Calculations on La2Co3Ir in R-3m with GGA-PBEsol yield an E_f of -0.23 eV per atom.
With MACE-MPA-0 (machine-learned potential), we obtain for Sr2Au2PAs in P-6m2 (remark: without LO-TO splitting) a highest phonon wavenumber at q = 0 (without LO–TO splitting) of 176 cm^-1.
With r2SCAN meta-GGA, we obtain for a neutral native Tl interstitial in AgTlSnF6 in P312 (calculated in a cell of 27 atoms) a max. displacement of host atoms of 2.385 angstrom.
Calculations on BaO6Cl2 in Fdd2 with HSE06 hybrid DFT yield a cell length a of 11.90 angstrom, a lattice parameter b of 13.40 angstrom, a lattice parameter c of 7.824 angstrom, a crystal density of 3.239 g/cm3, an avg. NN distance rNN of 1.622 angstrom and a shortest interatomic distance of 1.463 angstrom.
Calculations on Cd substituting for Ga in BaSr2GaO4F in I4/mcm (1 in 4) with vdW-DF-cx yield a total magnetic moment per cell of 1.003 μ_B and a maximum local spin moment of 0.163 μ_B.
With HSE06 hybrid DFT, we obtain for the (001) surface of RuPd2NiGe2 in P42/nmc (12.7 Å thin film) a theoretical band gap Eg of 0.00 eV.
Calculations on Cs2Hg2Br2I3Cl in Pm with GGA-PBEsol (remark: doubtful: the cell and its end members may not have kept one structure) yield an enthalpy of mixing ΔH_mix from the P21/m end members CsHgBrI2 and CsHgBrCl2 of 1.674 meV atom⁻¹.
With HSE06 hybrid DFT, we obtain for a (110) film of Sc2PtPd (thickness ≈ 9 Å, Li substituted for the outermost Pd) a density of states within about 0.2 eV of the Fermi energy of 0.662 states/eV per atom.
Calculations on the (0001) surface of Pd3Te2 in R32 (5.3 Å thin film) with GGA-PBEsol yield a density of states within about 0.2 eV of the Fermi energy of 0.819 states/eV per atom.
With r2SCAN+SOC, we obtain for a neutral Zr vacancy in Mg3ZrIr4 in P4/mmm (32-atom cell) a density of states within about 0.4 eV of the Fermi energy of 0.580 states/eV per atom.
With GGA-PBEsol, we obtain for a neutral vacant Te site (site 2 of 6) in Cd2HgZn3Te6 in Pm (24-atom supercell, elemental reference states) an E_f of 2.58 eV.
Calculations on Au2ZnAl2 in Pmmn with PET-MAD-S 1.6 (machine-learned potential) yield an arithmetic mean of the Voigt and Reuss shear moduli of 33.52 GPa, a polycrystalline Young's modulus (Hill) of 90.99 GPa, a Poisson's ratio (Voigt–Reuss–Hill average) of 0.357, a polycrystalline P-wave velocity of 3.908 km s⁻¹, a shear sound speed (polycrystalline) of 1.841 km s⁻¹ and a ΘD (elastic) of 238.8 K.
Calculations on the (110) surface of RhGaSb in F-43m (6.5 Å thin film) with r2SCAN meta-GGA yield a density of states within about 0.2 eV of the Fermi energy of 0.692 states/eV per atom.
Calculations on a substitutional Bi impurity at the Si site in gittinsite (CaZrSi2O7) (substituted fraction x = 1/6) with PET-OMat-S (machine-learned potential) yield a ΔE_sub of 7.20 eV.
Calculations on AgRhAl4Cu4 in P4/m with PET-MAD-S 1.6 (machine-learned potential) yield an elastic tensor component C44 of 110.3 GPa, a highest Γ-point phonon frequency of the simulation cell of 340.5 cm^-1, a Poisson's ratio (Voigt–Reuss–Hill average) of 0.304, a polycrystalline P-wave velocity of 5.403 km s⁻¹, a shear sound speed (polycrystalline) of 2.869 km s⁻¹ and a ΘD (elastic) of 404.2 K.
With GGA-PBEsol, we obtain for the (001) surface of Pt2Ni5 in C2/m (5.7 Å thin film) a magnetic moment per atom of 0.64 μ_B/atom.
Calculations on a sheet of SbSe2 in C2/m (2 layers) with HSE12s yield a theoretical band gap Eg of 1.45 eV.
Calculations on CsRb3Te2Cl8Br4 in P-4m2 with GGA-PBEsol yield a theoretical band gap Eg of 2.08 eV.
Calculations on Ti2TaNb3Mn6 in I4mm with GAM (remark: doubtful: it includes the strain energy of another functional's geometry) yield an E_f of 0.07 eV per atom.
Calculations on the (101) surface of RuNi8 in I4/mmm (12.7 Å thin film) with r2SCAN meta-GGA yield a magnetic moment per atom of 0.87 μ_B/atom.
With PET-OMat-S (machine-learned potential), we obtain for the (100) surface of Mg2YAu2 in I4/mmm (8.1 Å thin film) a γ_surf of 0.82 J m-2.
Calculations on a neutral Pd vacancy (12-fold site) in TaPd5Al in P4/mmm (28-atom cell) with r2SCAN meta-GGA yield a density of states within about 0.4 eV of the Fermi energy of 0.386 states/eV per atom.
With GGA-PBEsol, we obtain for FeSb2O6 in P42/mnm a density of states within about 0.4 eV of the Fermi energy of 0.228 states/eV per atom, a spin polarisation in the vicinity of the Fermi level of -82.75 % and a maximum local spin moment of 3.577 μ_B.
With r2SCAN+rVV10, we obtain for the (0001) surface of V3Ru2Fe2 in R-3m (17.7 Å film) (remark: doubtful) a magnetic moment per atom of 0.53 μ_B/atom.
Calculations on a substitutional Pb impurity at the Cu site in copper monoxide (CuO) in P42/mmc (substituted fraction x = 1/16) with HSE06 hybrid DFT yield a density of states within about 0.4 eV of the Fermi energy of 0.338 states/eV per atom.
With vdW-DF3-opt1, we obtain for Cs2NbI6 in Fm-3m a theoretical band gap Eg of 0.00 eV.
Calculations on a substitutional Mg impurity at the Mo site in β-Mn-type Mo3Al2C (substituted fraction x = 1/12) with r2SCAN meta-GGA yield a cell length a of 6.869 angstrom, a mean distance between the dopant and its 2 nearest neighbours of 2.197 angstrom and a volume change per atom of 0.695 %.
Calculations on the (001) surface of K2TlCl3 in Immm (6.7 Å thin film) with r2SCAN+D3(BJ)-ATM yield a γ_surf of 0.37 J m-2.
Calculations on the (100) surface of Ga2Al3O8 in C2/m (13.5 Å thin film) with HSE06 hybrid DFT (remark: doubtful: it includes the strain energy of another functional's geometry) yield a γ_surf of 1.06 J m-2.
Calculations on a neutral vacant In site in Ni6In2BiSb in P-6m2 (calculated in a cell of 30 atoms) with GGA-PBEsol yield a density of states within about 0.4 eV of the Fermi energy of 0.730 states/eV per atom.
Calculations on the (010) surface of CoPt2Cu4 in Immm (9.0 Å thin film) with r2SCAN meta-GGA yield an avg. NN distance rNN of 2.518 angstrom, a film thickness (nucleus to nucleus) of 7.290 angstrom and a shortest interatomic distance of 2.436 angstrom.
With GGA-PBEsol, we obtain for the (11-20) surface of Sc2CS in P63/mmc (5.1 Å thin film) an E_vac − E_VBM of 3.90 eV.